We ran r²SCAN on GaAs (F-43m) with Pb on 3.12% of the Ga sites (6.9×10²⁰ cm⁻³) (periodic array of neutral dopants, at the undoped r2SCAN lattice, no spin-orbit coupling) (remark: not checked against measurements; its carriers are neither clearly free nor bound) and found that its energy separation of the L valley from the lowest conduction band minimum in the undoped crystal is 0.409 eV.

We ran r²SCAN on heavily doped GaSb (F-43m) with 1.56% substitution of Sb by Si ([Si] = 2.7×10²⁰ cm⁻³) (non-SOC calculation, ordered array of charge-neutral dopants, undoped r2SCAN+rVV10 cell parameters) (remark: not checked against measurements) and found that its energy separation of the L valley from the lowest conduction band minimum in the undoped crystal is 0.194 eV, its L-valley energy shift with respect to the CB edge due to doping is -0.004 eV, its CBM-referenced energy of the pristine host's conduction valley at 0.81 of the Γ→X path is 0.558 eV and its Δ-valley shift with respect to the CB edge due to doping (valley at 0.81 of Γ→X) is -0.006 eV.